Relaxed structures from a DFT study of Re on Al's site in InAlP2 (P-4m2)

They can include metastable forms and reference structures, such as a clean host or a free molecule. Learned potentials proposed many of the starting structures, and made any amorphous part.

A periodic cell (Al11In12P24Re, charge +4), relaxed in r2SCAN:
48
Lattice="-4.0164 -8.0328 -5.6938 4.0164 -8.0328 5.6938 -8.0328 4.0164 5.6938" pbc="T T T"
Al -6.102 -6.011 -2.781
Re -2.015 -6.03 -2.822
P -6.023 -8.041 -1.578
P -1.995 -7.966 -1.62
P -2.022 -4.12 -1.603
P -6.017 -3.984 -1.551
P -2.026 -12.062 -1.538
In -8.056 -4.101 -0.052
In -4.09 -8.027 0.035
In -4.099 -4.04 0.077
P -3.99 -10.044 1.529
P -4.025 -1.996 1.538
P -0.013 -10.055 1.568
P -8.038 -6.024 1.555
P -4.009 -6.047 1.567
P -0.014 -6.041 1.58
P -8.169 -1.988 1.645
P -0.033 -2.018 1.564
P 0.116 -14.077 1.656
Al -6.009 -10.023 2.8
Al -10.05 -6.092 2.796
Al -6.026 -6.025 2.837
Al -2.025 -10.016 2.851
Al -2.022 -6.025 2.878
Al -5.964 -2.006 2.905
Al -2.041 -2.03 2.864
P -6.009 -12.022 4.105
P -6.013 -8.044 4.12
P -6.03 -4.028 4.121
P -2.016 -4.023 4.145
P -6.031 0.026 4.119
P -1.99 -8.042 4.16
P 2.002 -8.017 4.158
In -8.011 -7.948 5.618
In -4.016 -7.924 5.627
In -8.001 3.917 5.624
In 0.003 -8.017 5.709
In -7.953 -4.001 5.729
In -4.014 -3.993 5.682
In -0.02 -4.015 5.693
In -7.949 -0.031 5.739
In -4.022 -0.006 5.674
P 0.017 -6.013 7.237
P -4.016 -1.999 7.236
P -4.008 -6.015 7.268
Al -6.019 -5.952 8.498
Al -1.979 -6.01 8.527
Al -6.005 -2.004 8.53

A periodic cell (Al11In12P24Re, charge +2, atomic moments summing to 1.6 μB), relaxed in r2SCAN:
48
Lattice="-4.0164 -8.0328 -5.6938 4.0164 -8.0328 5.6938 -8.0328 4.0164 5.6938" pbc="T T T"
Al -6.054 -6.022 -2.797
Re -2.013 -6.027 -2.838
P -6.034 -8.043 -1.561
P -2.019 -7.984 -1.602
P -2.017 -4.07 -1.599
P -2.016 -12.052 -1.544
P -6.022 -3.997 -1.546
In -4.068 -8.022 0.024
In -8.05 -4.057 -0.02
In -4.059 -4.033 0.041
P -3.999 -10.039 1.536
P -0.014 -10.037 1.55
P -4.033 -2.005 1.546
P 0.068 -14.053 1.6
P -8.031 -6.025 1.552
P -4.011 -6.031 1.564
P -0.012 -6.03 1.57
P -8.112 -2 1.607
P -0.032 -2.014 1.55
Al -6.015 -10.03 2.82
Al -10.048 -6.062 2.795
Al -6.025 -6.027 2.844
Al -2.017 -10.029 2.851
Al -2.017 -6.029 2.873
Al -6.002 -2.01 2.896
Al -2.033 -2.022 2.858
P -6.011 -12.035 4.118
P -6.018 -8.037 4.128
P -6.023 -4.029 4.136
P -2.012 -4.02 4.143
P -6.021 0.014 4.134
P -2.002 -8.045 4.158
P 2.007 -8.03 4.152
In -8.015 -7.984 5.654
In -4.025 -7.975 5.668
In 0.002 -8.026 5.704
In -7.991 -3.996 5.706
In -4.009 -4.004 5.693
In -0.01 -4.015 5.693
In -7.99 -0.021 5.712
In -4.018 -0.009 5.697
In -8.006 3.967 5.654
P 0.024 -6.018 7.241
P -4.016 -2.006 7.246
P -3.999 -6.015 7.251
Al -6.017 -5.988 8.494
Al -1.984 -6.019 8.534
Al -6.017 -2.009 8.53

A periodic cell (Al11In12P24Re), relaxed in r2SCAN:
48
Lattice="-4.0164 -8.0328 -5.6938 4.0164 -8.0328 5.6938 -8.0328 4.0164 5.6938" pbc="T T T"
Al -6.02 -6.028 -2.835
P -2.009 -12.041 -1.55
P -2.022 -7.969 -1.598
P -2.015 -4.069 -1.595
P -6.023 -4.016 -1.554
P -6.035 -8.039 -1.55
In -8.036 -8.033 0.009
In -4.023 -8.03 0
In -0.009 -8.022 -0.006
In -8.027 -4.019 0.002
In -4.016 -4.021 0.003
In -0.003 -4.012 -0.003
P -4.012 -10.039 1.55
P -0.006 -10.032 1.544
P 0.059 -14.051 1.584
P -8.031 -6.024 1.554
P -4.017 -6.028 1.553
P -0.001 -6.019 1.555
P -8.093 -2.007 1.585
P -4.031 -2.011 1.552
P -0.019 -2.004 1.552
Al -6.021 -10.039 2.849
Al -2.007 -10.043 2.847
Al -10.046 -6.021 2.828
Al -6.022 -6.026 2.848
Al 2.005 -6.024 2.844
Re -10.038 -2.006 2.849
Al -2.011 -6.029 2.85
Al -6.033 -2.011 2.864
Al -2.021 -2.009 2.852
P -6.016 -12.052 4.137
P -6.02 -8.031 4.14
P -2.009 -8.041 4.144
P 2.01 -8.039 4.146
P -6.027 -4.022 4.145
P -2.013 -4.019 4.139
P -6.023 0.003 4.144
In -8.021 -12.048 5.687
In -8.029 -8.026 5.69
In -4.018 -8.026 5.699
In 0.001 -8.036 5.696
In -4.017 -4.012 5.697
In -0.003 -4.013 5.693
P -4.002 -6.018 7.247
P 0.015 -6.023 7.239
P -4.016 -2.007 7.255
Al -6.021 -6.022 8.52
Al -1.994 -6.026 8.541

A periodic cell (Al11In12P24Re, charge -2), relaxed in r2SCAN with forces of up to 0.24 eV/Å left:
48
Lattice="-4.0164 -8.0328 -5.6938 4.0164 -8.0328 5.6938 -8.0328 4.0164 5.6938" pbc="T T T"
In -4.047 -8.005 -5.657
Al -6.117 -6.043 -2.871
P -1.994 -7.871 -1.69
P -2.003 -4.198 -1.688
P -2.02 -12.035 -1.562
P -6.035 -8.045 -1.566
P -6.038 -4.043 -1.576
In -3.95 -8.048 -0.08
In -0.05 -8.032 -0.066
In -3.956 -4.058 -0.074
In -0.052 -4.015 -0.07
In -0.037 -12.084 0.032
In -8.021 -8.039 0.013
In -7.994 -3.994 0.038
P -4.04 -10.047 1.548
P -0.026 -10.035 1.533
P -4.011 -6.055 1.533
P 0.008 -6.024 1.528
P -3.934 -2.043 1.523
P 0.032 -2.02 1.538
P -0.096 -14.059 1.618
P -8.002 -6.04 1.565
P -7.949 -2.026 1.642
Re -10.047 -2.02 2.631
Al -2.025 -10.069 2.832
Al -2.002 -6.041 2.82
Al 1.986 -6.034 2.844
Al -5.922 -2.027 2.822
Al -1.961 -2.013 2.832
Al -6.025 -10.057 2.88
Al 1.97 -10.108 2.86
Al -10.025 -5.973 2.856
Al -5.991 -6.049 2.861
P -2.019 -8.052 4.126
P 1.996 -8.06 4.132
P -5.998 -4.027 4.137
P -2.008 -4.03 4.128
P -6.002 -0.024 4.141
P -6.03 -12.06 4.181
P -6.025 -8.051 4.179
In -3.996 -8.082 5.742
In -0.01 -8.058 5.691
In -4.013 -4.035 5.708
In -0.008 -4.028 5.696
P -0.093 -6.039 7.236
P -4.047 -6.033 7.261
P -4.016 -2.019 7.267
Al -2.057 -6.033 8.573

A periodic cell (Al11In12P24Re, charge -2, atomic moments summing to 1.1 μB), relaxed in r2SCAN with forces of up to 0.14 eV/Å left:
48
Lattice="-4.0164 -8.0328 -5.6938 4.0164 -8.0328 5.6938 -8.0328 4.0164 5.6938" pbc="T T T"
Al -6.008 -6.038 -2.866
Al -2.015 -9.964 -2.828
P -2.033 -12.018 -1.575
P -2.011 -7.902 -1.586
P -1.99 -4.138 -1.607
P -5.987 -4.043 -1.562
P -6.018 -8.025 -1.526
In -0.018 -16.023 -0.004
In -4.017 -12.051 0.012
In -0.028 -12.091 -0.005
In -8.037 -8.015 0.013
In -3.965 -8.033 0.005
In -0.058 -8.033 0.006
In -7.998 -3.972 -0.007
In -3.945 -4.017 -0.008
In -0.044 -3.979 -0.002
P -0.001 -10.068 1.536
P 0.013 -14.055 1.564
P -4.02 -10.053 1.579
P -8.036 -5.999 1.554
P -4.018 -6.022 1.576
P 0.001 -6.006 1.553
P -8.038 -1.998 1.572
P -3.995 -2.005 1.576
P 0.005 -1.967 1.56
Al -1.988 -10.07 2.846
Al 1.994 -10.109 2.85
Al -1.998 -6.022 2.845
Re -10.036 -2.013 2.767
Al -6.026 -2.001 2.838
Al -6.027 -10.052 2.866
Al -6.03 -6.017 2.857
Al 1.984 -6.023 2.855
Al -1.989 -1.986 2.86
P -6.025 -12.062 4.147
P 1.989 -8.062 4.117
P -6.034 -8.035 4.14
P -1.987 -8.042 4.117
P -6.047 -4.007 4.152
P -2.016 -4.009 4.152
P -6.032 0.001 4.156
In -4.007 -8.076 5.685
In 0.003 -8.048 5.699
In -4.041 -4.02 5.702
P -4.027 -6.041 7.234
P -0.019 -6.033 7.251
P -4.024 -2.005 7.262
Al -2.028 -6.032 8.544

A periodic cell (Al11In12P24Re, charge -4), relaxed in r2SCAN with forces of up to 0.15 eV/Å left:
48
Lattice="-4.0164 -8.0328 -5.6938 4.0164 -8.0328 5.6938 -8.0328 4.0164 5.6938" pbc="T T T"
Al -6.028 -6.042 -2.875
Al -2.031 -9.907 -2.829
P -1.992 -7.813 -1.655
P -1.97 -4.212 -1.666
P -2.077 -11.989 -1.593
P -5.96 -4.062 -1.561
P -6.005 -8.009 -1.511
In -0.044 -15.992 -0.02
In -0.061 -12.132 -0.019
In -3.9 -8.055 -0.008
In -8.042 -8.004 0.007
In -0.112 -8.028 0.007
In -3.884 -4.018 -0.022
In -7.998 -3.949 -0.029
In -0.082 -3.945 -0.01
P -0.026 -10.097 1.517
P -0.034 -14.062 1.563
P -4.037 -10.078 1.606
P -8.042 -5.986 1.55
P -4.022 -6.029 1.578
P -0.023 -5.987 1.554
P -8.015 -2.002 1.565
P -3.971 -2.002 1.598
P 0.003 -1.925 1.562
Re -10.046 -2.006 2.641
Al 1.959 -10.162 2.841
Al -1.991 -10.093 2.849
Al -2.008 -6.025 2.847
Al -6.017 -1.995 2.825
Al -6.049 -10.061 2.867
Al -6.034 -6.011 2.854
Al 1.945 -6.019 2.866
Al -1.977 -1.967 2.87
P -6.047 -12.065 4.142
P -1.989 -8.054 4.111
P 1.948 -8.085 4.091
P -6.068 -8.038 4.127
P -6.07 -3.996 4.153
P -2.032 -4.003 4.155
P -6.046 -0.001 4.152
In -4.04 -8.106 5.67
In -0.01 -8.064 5.705
In -4.064 -4.017 5.703
In -0.022 -4.027 5.718
P -4.06 -6.054 7.222
P -0.056 -6.044 7.258
P -4.052 -2 7.272
Al -2.066 -6.032 8.537

A periodic cell (Al11In12P24Re, charge -4, atomic moments summing to 1 μB), relaxed in r2SCAN with forces of up to 0.11 eV/Å left:
48
Lattice="-4.0164 -8.0328 -5.6938 4.0164 -8.0328 5.6938 -8.0328 4.0164 5.6938" pbc="T T T"
Al -6.05 -6.029 -2.89
Al -2.003 -9.948 -2.793
P -1.967 -7.846 -1.712
P -1.989 -4.174 -1.709
P -2.038 -12.024 -1.576
P -6.007 -4.054 -1.565
P -6.003 -8.009 -1.524
In -3.876 -8.056 -0.058
In -3.901 -4.004 -0.066
In -4.016 -12.053 0.02
In -0.048 -12.098 0.04
In -8.021 -8.015 0.018
In -0.1 -8.041 -0.032
In -8.001 -3.984 0.035
In -0.104 -3.95 -0.044
In -0.041 -15.999 0.053
P -4.001 -6.027 1.545
P -0.006 -5.995 1.531
P -0.044 -14.043 1.594
P -4.043 -10.06 1.595
P -0.023 -10.053 1.552
P -8.014 -6.022 1.581
P -7.932 -2.029 1.59
P -3.944 -2.002 1.583
P 0.033 -1.964 1.579
Re -10.007 -1.998 2.617
Al -1.996 -6.026 2.828
Al -5.959 -2.003 2.837
Al -6.033 -10.06 2.898
Al -2.011 -10.078 2.856
Al 1.955 -10.114 2.891
Al -5.991 -6.031 2.862
Al 1.962 -6.021 2.858
Al -1.955 -1.97 2.866
P -2.02 -8.038 4.124
P 1.978 -8.046 4.117
P -2.013 -4.008 4.149
P -6.046 -12.066 4.184
P -6.042 -8.041 4.168
P -6.025 -4.012 4.156
P -6.027 -0.004 4.17
In -0.013 -8.053 5.695
In -4.032 -4.032 5.717
In -4.033 -8.095 5.759
P -4.061 -6.032 7.269
P -0.075 -6.036 7.254
P -4.027 -2.009 7.278
Al -2.061 -6.027 8.571

A periodic cell (Al11In12P24Re, charge -3, atomic moments summing to 0.5 μB), relaxed in r2SCAN with forces of up to 0.14 eV/Å left:
48
Lattice="-4.0164 -8.0328 -5.6938 4.0164 -8.0328 5.6938 -8.0328 4.0164 5.6938" pbc="T T T"
Al -6.066 -6.046 -2.876
Al -2.004 -9.942 -2.82
P -1.985 -7.825 -1.681
P -1.983 -4.22 -1.689
P -2.04 -12.012 -1.577
P -5.998 -4.056 -1.567
P -6.01 -8.027 -1.532
In -3.909 -4.038 -0.051
In -0.033 -16.019 0.017
In -0.044 -12.104 0.013
In -3.907 -8.053 -0.043
In -8.025 -8.024 0.014
In -0.085 -8.033 -0.028
In -7.994 -3.979 0.007
In -0.074 -3.983 -0.041
P -0.022 -10.065 1.533
P 0.001 -6.008 1.543
P -0.063 -14.058 1.583
P -4.037 -10.061 1.584
P -8.018 -6.016 1.562
P -4.009 -6.043 1.558
P -7.946 -2.015 1.59
P -3.94 -2.023 1.564
P 0.03 -1.979 1.555
Re -10.026 -2.011 2.601
Al -2.006 -10.082 2.846
Al -1.996 -6.033 2.834
Al -5.952 -2.016 2.83
Al -6.033 -10.063 2.879
Al 1.967 -10.142 2.858
Al -6.004 -6.03 2.859
Al 1.972 -6.029 2.859
Al -1.957 -1.989 2.855
P -2.003 -8.051 4.121
P 1.98 -8.077 4.115
P -2.011 -4.016 4.147
P -6.037 -12.07 4.163
P -6.044 -8.046 4.153
P -6.03 -4.015 4.152
P -6.021 -0.017 4.153
In -4.021 -8.094 5.711
In -0.006 -8.062 5.698
In -4.032 -4.033 5.708
In -0.004 -4.024 5.71
P -4.051 -6.047 7.246
P -0.07 -6.042 7.247
P -4.028 -2.014 7.27
Al -2.057 -6.039 8.558

A periodic cell (Al11In12P24Re, charge -3, atomic moments summing to 1.6 μB), relaxed in r2SCAN:
48
Lattice="-4.0164 -8.0328 -5.6938 4.0164 -8.0328 5.6938 -8.0328 4.0164 5.6938" pbc="T T T"
Al -5.988 -6.043 -2.901
Al -2.013 -10.009 -2.825
P -2.034 -12.057 -1.594
P -1.994 -7.977 -1.627
P -5.992 -4.058 -1.581
P -1.999 -4.084 -1.628
P -6.011 -8.034 -1.545
In -0.029 -16.014 0.012
In -0.037 -12.121 0.009
In -3.938 -8.057 -0.036
In -0.069 -8.066 -0.023
In -8.028 -8.031 -0.005
In -7.988 -3.983 0.007
In -3.941 -4.006 -0.041
In -0.067 -3.972 -0.031
P 0.002 -10.08 1.534
P -4.013 -6.033 1.534
P -0.005 -6.018 1.515
P 0.05 -14.066 1.578
P -4.029 -10.071 1.567
P -8.032 -6.028 1.55
P -8.064 -2.035 1.589
P -4.001 -2.005 1.569
P 0.013 -1.978 1.556
Al -1.991 -10.084 2.831
Al -6.016 -6.046 2.839
Al -1.998 -6.038 2.812
Al 1.974 -6.037 2.831
Re -10.029 -2.019 2.816
Al -6.04 -2.016 2.815
Al -1.985 -1.995 2.84
Al -6.028 -10.07 2.871
Al 1.984 -10.092 2.861
P -6.029 -8.053 4.146
P -2 -8.049 4.097
P 1.988 -8.048 4.1
P -6.041 -4.03 4.133
P -2.015 -4.026 4.128
P -6.034 -0.015 4.149
P -6.029 -12.077 4.155
In -4.002 -8.115 5.716
In -0.002 -8.056 5.677
In -4.038 -4.045 5.687
In 0 -4.038 5.689
P -4.034 -6.051 7.238
P -0.024 -6.046 7.242
P -4.022 -2.025 7.248
Al -2.032 -6.04 8.544

A periodic cell (Al11In12P24Re, charge -1, atomic moments summing to 0.6 μB), relaxed in r2SCAN with forces of up to 0.16 eV/Å left:
48
Lattice="-4.0164 -8.0328 -5.6938 4.0164 -8.0328 5.6938 -8.0328 4.0164 5.6938" pbc="T T T"
In -4.028 -8.024 -5.683
Al -6.07 -6.044 -2.86
P -2.014 -12.048 -1.56
P -6.035 -8.051 -1.563
P -2.015 -7.943 -1.644
P -2.012 -4.126 -1.643
P -6.034 -4.037 -1.57
In -0.017 -12.074 0.013
In -3.99 -8.048 -0.045
In -8.01 -4.01 0.019
In -3.988 -4.045 -0.044
P -4.027 -10.051 1.543
P -0.019 -10.038 1.53
P -4.013 -6.047 1.533
P 0.005 -6.032 1.53
P -3.977 -2.034 1.53
P 0.008 -2.025 1.534
P -0.032 -14.066 1.596
P -8.015 -6.039 1.553
P -8 -2.018 1.605
Re -10.038 -2.02 2.743
Al -2.017 -10.062 2.834
Al 1.986 -10.072 2.837
Al -10.035 -6.011 2.834
Al -6.005 -6.045 2.848
Al -2.004 -6.042 2.825
Al 1.994 -6.036 2.837
Al -5.97 -2.026 2.836
Al -1.987 -2.021 2.834
Al -6.022 -10.053 2.864
P -2.014 -8.051 4.127
P 2.001 -8.053 4.135
P -6.009 -4.033 4.135
P -2.01 -4.034 4.128
P -6.01 -0.019 4.138
P -6.021 -12.061 4.158
P -6.021 -8.047 4.158
In -8.063 -4.02 5.645
In -8.061 -0.008 5.645
In -4.003 -8.059 5.716
In -0.007 -8.052 5.689
In -4.014 -4.029 5.698
In -0.007 -4.031 5.69
In -4.011 -0.013 5.701
P -4.028 -6.031 7.249
P -0.044 -6.039 7.237
P -4.014 -2.02 7.258
Al -2.03 -6.034 8.555

A periodic cell (Al11In12P24Re, charge +1, atomic moments summing to 0.8 μB), relaxed in r2SCAN:
48
Lattice="-4.0164 -8.0328 -5.6938 4.0164 -8.0328 5.6938 -8.0328 4.0164 5.6938" pbc="T T T"
Al -6.037 -6.024 -2.811
Re -2.013 -6.022 -2.848
P -2.011 -12.048 -1.551
P -2.022 -7.975 -1.605
P -2.016 -4.065 -1.603
P -6.032 -8.042 -1.549
P -6.021 -4.003 -1.542
In -8.035 -8.035 0.009
In -4.041 -8.023 0.015
In -8.041 -4.032 -0.008
In -4.031 -4.029 0.027
P -4.003 -10.041 1.541
P -0.012 -10.039 1.539
P -0.025 -2.003 1.548
P 0.053 -14.051 1.596
P -8.03 -6.02 1.552
P -4.014 -6.028 1.564
P -0.009 -6.025 1.564
P -8.097 -2.001 1.606
P -4.027 -2.008 1.552
Al -6.018 -10.036 2.828
Al -2.01 -10.038 2.848
Al -10.047 -6.036 2.812
Al -6.025 -6.025 2.846
Al -2.015 -6.03 2.866
Al -6.018 -2.009 2.881
Al -2.023 -2.014 2.856
P -6.01 -12.044 4.122
P -6.019 -8.037 4.128
P 2.007 -8.035 4.146
P -6.026 -4.025 4.143
P -2.011 -4.019 4.142
P -6.023 0.009 4.145
P -2.005 -8.046 4.153
In -8.02 -8.011 5.666
In -4.025 -8.005 5.681
In 0.003 -8.031 5.702
In -8.02 -3.999 5.696
In -4.013 -4.011 5.695
In -0.004 -4.018 5.692
In -8.02 -0.009 5.704
P -4.001 -6.02 7.247
P 0.02 -6.021 7.243
P -4.018 -2.007 7.248
Al -6.022 -6.009 8.505
Al -1.989 -6.026 8.536
Al -6.023 -2.009 8.534
In -3.994 -4.036 11.358

A periodic cell (Al11In12P24Re, charge +3, atomic moments summing to 0.8 μB), relaxed in r2SCAN:
48
Lattice="-4.0164 -8.0328 -5.6938 4.0164 -8.0328 5.6938 -8.0328 4.0164 5.6938" pbc="T T T"
Al -6.072 -6.02 -2.784
Re -2.019 -6.023 -2.836
P -6.024 -8.045 -1.556
P -2.006 -7.97 -1.631
P -2.019 -4.084 -1.618
P -2.022 -12.062 -1.542
P -6.005 -3.985 -1.544
In -4.06 -8.018 0.023
In -8.046 -4.065 -0.039
In -4.057 -4.036 0.056
P -3.988 -10.04 1.525
P -4.025 -2 1.545
P 0.081 -14.058 1.648
P -0.011 -10.06 1.553
P -8.035 -6.016 1.553
P -4.011 -6.037 1.567
P -0.02 -6.038 1.571
P -0.037 -1.999 1.565
P -8.137 -1.995 1.657
Al -6.011 -10.023 2.797
Al -2.017 -10.023 2.846
Al -10.052 -6.071 2.8
Al -6.025 -6.028 2.84
Al -2.024 -6.03 2.876
Al -5.986 -2.005 2.904
Al -2.04 -2.026 2.867
P -6.004 -12.02 4.108
P -6.019 -8.043 4.121
P -6.034 -4.032 4.134
P -2.014 -4.025 4.15
P -6.037 0.026 4.134
P -1.991 -8.047 4.164
P 2.003 -8.022 4.152
In -8.016 -7.99 5.636
In -4.025 -7.965 5.643
In -8.002 3.957 5.634
In 0.006 -8.021 5.71
In -7.989 -4.007 5.711
In -4.016 -4.013 5.684
In -0.015 -4.016 5.692
In -7.993 -0.017 5.725
In -4.025 -0.005 5.685
P 0.027 -6.013 7.238
P -4.019 -2.008 7.234
P -3.997 -6.03 7.264
Al -6.019 -5.982 8.499
Al -1.972 -6.011 8.533
Al -6.016 -2.008 8.524

A periodic cell (Al11In12P24Re, charge -2), relaxed in r2SCAN with forces of up to 0.28 eV/Å left:
48
Lattice="-4.0164 -8.0328 -5.6938 4.0164 -8.0328 5.6938 -8.0328 4.0164 5.6938" pbc="T T T"
Al -6.062 -5.999 -2.863
Al -2.032 -9.947 -2.834
P -2.047 -7.829 -1.684
P -2.056 -4.139 -1.695
P -6.064 -3.999 -1.558
P -2.057 -11.99 -1.55
P -6.053 -7.996 -1.536
In -0.097 -7.981 -0.061
In -0.102 -3.97 -0.073
In -4.056 -12.014 0.02
In -8.053 -7.986 0.022
In -3.978 -7.998 -0.041
In -8.061 -3.979 0.009
In -3.988 -3.99 -0.048
In -0.075 -15.966 0.052
In -0.078 -12.069 0.052
P -0.063 -9.987 1.527
P -0.032 -5.973 1.531
P -7.868 -1.97 1.549
P -0.004 -1.979 1.535
P -4.068 -10.004 1.569
P -8.042 -5.986 1.57
P -4.043 -5.992 1.556
P -3.958 -1.987 1.559
P 0.013 -14.013 1.671
Re -9.909 -1.976 2.644
Al -2.052 -10.024 2.849
Al -2.034 -5.986 2.836
Al 1.948 -5.985 2.849
Al 1.937 -10.051 2.858
Al -6.06 -10.009 2.879
Al -6.03 -5.995 2.865
Al -5.932 -1.975 2.863
Al -1.98 -1.96 2.855
P -2.053 -7.998 4.133
P 1.951 -8.01 4.145
P -6.085 -12.018 4.168
P -6.081 -8 4.168
P -6.039 -3.98 4.151
P -2.041 -3.979 4.151
P -6.039 0.031 4.154
In -4.062 -7.996 5.714
In -0.055 -8.011 5.709
In -4.052 -3.984 5.719
P -4.067 -5.986 7.264
P -0.069 -5.992 7.255
P -4.053 -1.969 7.271
Al -2.061 -5.99 8.567

A periodic cell (Al23In24P48Re, charge +2, atomic moments summing to 1.6 μB), relaxed in r2SCAN:
96
Lattice="0 8.0328 11.3876 8.0328 -12.0491 0 8.0328 12.0491 0" pbc="T T T"
In 8.045 -0.005 0.004
In 12.043 -0.003 0.003
In 8.044 4.02 0.009
In 12.04 4.022 0.012
P 8.033 -2.014 1.549
P 12.052 -2.013 1.547
P 4.027 6.019 1.547
P 8.024 10.051 1.545
P 8.114 -10.036 1.591
P 8.028 -6.032 1.551
P 4.024 -2.004 1.551
P 3.928 2.009 1.604
P 8.019 2.007 1.55
P 12.06 2.007 1.551
P 8.033 6.027 1.553
P 12.05 6.029 1.557
Al 6.019 -6.014 2.848
Al 10.045 -6.004 2.803
Al 6.033 -2.019 2.845
Al 10.042 -2.02 2.837
Al 6.032 6.034 2.847
Al 10.039 6.04 2.844
Al 6.015 10.033 2.845
Al 10.039 10.02 2.8
Re 2 2.009 2.86
Al 6.048 2.01 2.89
Al 10.038 2.012 2.852
Al 14.029 2.01 2.888
P 6.026 -4.016 4.143
P 10.044 -4.036 4.137
P 6.028 -0.008 4.136
P 10.043 -0.009 4.127
P 14.057 -0.006 4.138
P 2.009 0.067 4.105
P 2.012 3.948 4.113
P 6.028 4.025 4.143
P 10.043 4.03 4.138
P 14.061 4.026 4.14
P 6.029 8.033 4.141
P 10.042 8.056 4.144
In 8.035 -4.012 5.683
In 4.064 0.013 5.718
In 8.05 0.007 5.692
In 12.034 0.006 5.693
In 4.068 4.003 5.728
In 8.048 4.018 5.703
In 12.04 4.016 5.7
In 16.02 4.003 5.725
In 4.021 8.038 5.682
In 8.032 8.029 5.689
In 12.053 8.027 5.689
In 7.985 12.06 5.723
P 8.04 -6.019 7.234
P 8.029 -2.008 7.23
P 8.03 2.006 7.243
P 12.053 2.006 7.242
P 4.013 6.031 7.234
P 8.032 6.031 7.244
P 12.052 6.027 7.242
P 4.022 10.04 7.232
P 8.042 10.036 7.239
P 12.041 10.042 7.232
P 4.015 2.003 7.264
P 8.034 14.054 7.264
Al 6.028 -2.001 8.529
Al 10.041 -2.007 8.508
Al 10.041 2.02 8.527
Al 2.009 6.012 8.529
Al 6.025 6.02 8.541
Al 10.041 6.027 8.539
Al 14.057 6.017 8.538
Al 6.021 10.042 8.532
Al 10.041 10.043 8.546
Al 6.039 2.011 8.557
Al 6.009 14.058 8.555
Al 10.04 14.057 8.563
P 6.018 -0.011 9.85
P 10.043 -0.006 9.813
P 2.011 4.023 9.837
P 6.024 4.019 9.844
P 10.041 4.015 9.831
P 14.063 4.017 9.843
P 2.011 8.039 9.812
P 6.029 8.041 9.844
P 10.044 8.035 9.833
P 14.056 8.045 9.834
P 6.034 12.036 9.847
P 10.043 12.046 9.839
In 0.016 7.994 11.348
In 8.051 0.048 11.351
In 4.016 4.007 11.384
In 8.04 4.024 11.379
In 12.046 4.026 11.376
In 4.004 7.989 11.354
In 4.003 12.091 11.353
In 8.037 16.056 11.384

A periodic cell (Al23In24P48Re), relaxed in r2SCAN:
96
Lattice="0 8.0328 11.3876 8.0328 -12.0491 0 8.0328 12.0491 0" pbc="T T T"
In 4.014 0.004 0.001
In 8.036 0.003 0.001
In 12.051 0.002 0
In 8.035 4.017 -0.001
In 12.047 4.017 0.002
P 8.033 -6.028 1.549
P 4.019 -2.009 1.548
P 8.033 -2.009 1.548
P 12.051 -2.009 1.547
P 4.022 6.023 1.543
P 8.033 6.026 1.547
P 12.051 6.027 1.548
P 8.029 10.046 1.544
P 8.095 -10.038 1.592
P 3.939 2.008 1.594
P 8.017 2.01 1.552
P 12.053 2.009 1.553
Al 6.025 -6.024 2.845
Al 10.047 -6.035 2.832
Al 6.024 -2.009 2.846
Al 10.041 -2.016 2.843
Al 10.034 2.009 2.845
Al 6.024 6.024 2.845
Al 10.04 6.035 2.843
Al 6.023 10.042 2.846
Al 10.04 10.053 2.831
Re 1.998 2.01 2.854
Al 6.008 2.01 2.856
Al 14.058 2.009 2.857
P 6.028 -4.016 4.141
P 10.044 -4.03 4.138
P 6.027 -0.001 4.141
P 10.043 -0.004 4.137
P 14.06 -0.001 4.141
P 2.009 0.066 4.104
P 2.015 3.952 4.105
P 6.028 4.019 4.143
P 10.045 4.023 4.138
P 14.06 4.019 4.14
P 6.027 8.033 4.139
P 10.041 8.049 4.14
In 8.036 -4.016 5.691
In 4.015 0.008 5.689
In 8.036 0.002 5.691
In 12.051 0.002 5.691
In 0.008 4.013 5.689
In 4.017 4.014 5.695
In 8.037 4.018 5.693
In 12.053 4.018 5.691
In 4.019 8.035 5.69
In 8.033 8.032 5.69
In 12.051 8.033 5.689
In 8.037 12.052 5.697
P 8.038 -6.024 7.242
P 8.034 -2.008 7.239
P 4.017 2.006 7.248
P 8.033 2.008 7.242
P 12.049 2.011 7.24
P 4.013 6.028 7.242
P 8.034 6.027 7.244
P 12.05 6.027 7.242
P 4.018 10.041 7.239
P 8.036 10.033 7.243
P 12.046 10.044 7.235
P 8.031 14.061 7.247
Al 6.025 -2.004 8.534
Al 10.041 -2.008 8.536
Al 6.026 2.008 8.543
Al 10.041 2.008 8.538
Al 2.009 6.025 8.541
Al 6.022 6.027 8.54
Al 10.041 6.026 8.54
Al 14.059 6.023 8.537
Al 6.025 10.041 8.536
Al 10.041 10.041 8.539
Al 6.022 14.058 8.537
Al 10.039 14.058 8.54
P 6.026 -0.003 9.841
P 10.046 -0.001 9.829
P 2.011 4.017 9.834
P 6.028 4.018 9.834
P 10.042 4.016 9.833
P 14.059 4.016 9.834
P 2.012 8.035 9.83
P 6.027 8.037 9.838
P 10.044 8.035 9.835
P 14.059 8.038 9.831
P 6.029 12.047 9.832
P 10.043 12.048 9.834
In 8.044 -0.002 11.386
In 4.019 4.019 11.384
In 8.035 4.016 11.386
In 12.051 4.016 11.383
In 0.009 8.041 11.382
In 4.018 12.042 11.386
In 8.034 16.068 11.385
